Task: estimate the r2SCAN result for Ga2Ti5N3 (No. 166).
Answer: net moment 0.00 μB per atom